Computed values

Ga$_7$InSe$_6$Te$_2$ (P3m1), +0.8% (0001) biaxial strain by PET-OMat-S+D3(BJ) (machine-learned potential) -> energy relative to the unstrained cell 0.953 meV/atom, mean in-plane stress, positive in tension 0.714 GPa
Ga$_2$SeTe (P6$_3$mc), -1.6% (0001) biaxial strain by r2SCAN+D3(BJ) -> energy relative to the unstrained cell 5.324 meV/atom, mean in-plane stress, positive in tension -1.845 GPa
Co$_5$Ir (P4/mmm), -1% (001) biaxial strain by MACE-MPA-0 (machine-learned potential) -> energy relative to the unstrained cell 2.086 meV/atom, mean in-plane stress, positive in tension -2.996 GPa
In3AsS3 (Cm), -2.25% biaxial strain in the (010) plane by GGA-PBEsol -> energy relative to the unstrained cell 6.150 meV/atom, mean in-plane stress, positive in tension -1.394 GPa
AlB$_2$BiO$_6$ (C2), +3.38% [100]/[010] shear strain by GGA-PBEsol -> energy relative to the unstrained cell 1.582 meV/atom, shear stress 1.057 GPa
AgBC$_4$N$_3$P (R3m), +1.2% axial strain in the [11$\bar{2}$0] direction by r²SCAN -> energy relative to the unstrained cell 0.020 meV/atom, uniaxial stress, positive in tension 0.139 GPa
Al$_3$As$_5$BIn (R3m), +2.25% [11$\bar{2}$0]/[1$\bar{1}$00] shear strain by MACE-MPA-0 (machine-learned potential) -> energy relative to the unstrained cell 1.111 meV/atom, shear stress 0.694 GPa
HfTi4S10 (P-3m1), +1.5% biaxial strain in the (0001) plane by r2SCAN+D3(BJ) -> energy relative to the unstrained cell 4.491 meV/atom, mean in-plane stress, positive in tension 2.613 GPa
Fe$_4$HfZr (F$\bar{4}$3m), +1% axial strain in the [001] direction by GGA-PBEsol -> energy relative to the unstrained cell 0.670 meV/atom, uniaxial stress, positive in tension 1.634 GPa
α-YDS, -1% axial strain in the [001] direction by PET-OMAD-S (machine-learned potential) -> energy relative to the unstrained cell 0.522 meV/atom, uniaxial stress, positive in tension -1.375 GPa
Bi2O2ClBr, sheet, +1% biaxial strain in its plane by GGA-PBEsol -> energy relative to the unstrained cell 1.878 meV/atom, mean in-plane stress, positive in tension 1.252 N/m
H$_6$Rb$_2$Si (Fm$\bar{3}$m), -3% (111) biaxial strain by PET-OMAD-S (machine-learned potential) -> energy relative to the unstrained cell 3.041 meV/atom, mean in-plane stress, positive in tension -1.193 GPa
monoclinic scandium oxide fluoride, -1% (001) biaxial strain by GGA-PBEsol -> energy relative to the unstrained cell 2.237 meV/atom, mean in-plane stress, positive in tension -3.099 GPa
VCoGe2 (P4/nmm), -0.5% biaxial strain in the (001) plane by SevenNet-l3i5 (machine-learned potential) -> energy relative to the unstrained cell 0.494 meV/atom, mean in-plane stress, positive in tension -1.139 GPa
Fe3CoMnNi (P4mm), -1.6% biaxial strain in the (001) plane by MEAM (force field) -> energy relative to the unstrained cell 2.139 meV/atom, mean in-plane stress, positive in tension -1.714 GPa
Cr$_2$S$_3$Se (P3m1), +1% (0001) biaxial strain by optB88-vdW -> energy relative to the unstrained cell 2.476 meV/atom, mean in-plane stress, positive in tension 2.231 GPa
sodium trichloride (R$\bar{3}$m), +0.5% axial strain in the [1$\bar{1}$00] direction by GGA-PBEsol -> energy relative to the unstrained cell -0.077 meV/atom, uniaxial stress, positive in tension 0.017 GPa
CoCuRuTi$_3$ (I4/mmm), +1.5% (001) biaxial strain by PET-OMat-S (machine-learned potential) -> energy relative to the unstrained cell 3.895 meV/atom, mean in-plane stress, positive in tension 2.910 GPa
B2 IrAl (Pm-3m), +1.5% uniaxial strain along [001] by HSE06 -> energy relative to the unstrained cell -0.434 meV/atom, uniaxial stress, positive in tension -3.453 GPa
GaAl2P3 (P3m1), -1.6% uniaxial strain along [0001] by GGA-PBEsol -> energy relative to the unstrained cell 2.515 meV/atom, uniaxial stress, positive in tension -2.421 GPa
trilithium nitride (P6/mmm), +1% (0001) biaxial strain by GGA-PBEsol -> energy relative to the unstrained cell 1.035 meV/atom, mean in-plane stress, positive in tension 1.492 GPa
PdSn$_3$ (Pmmn), -0.5% (001) biaxial strain by GGA-PBEsol -> energy relative to the unstrained cell 0.343 meV/atom, mean in-plane stress, positive in tension -0.328 GPa
Ge$_3$Si$_5$W$_4$ (Cm), (010)-plane biaxial strain: +3.6%, cell clamped out of plane by PET-MAD-S 1.6 (machine-learned potential) -> energy relative to the unstrained cell 51.94 meV/atom, mean in-plane stress, positive in tension 15.42 GPa
Ba$_2$LaO$_6$Ta (R$\bar{3}$), (11$\bar{2}$0)-plane biaxial strain: -1.5%, cell clamped out of plane by SevenNet-l3i5 (machine-learned potential) (remark: doubtful: the cells may differ in a second way, such as a distortion that only some of them made, so their differences needn't come from the stated change) -> energy relative to the unstrained cell 5.777 meV/atom, mean in-plane stress, positive in tension -3.980 GPa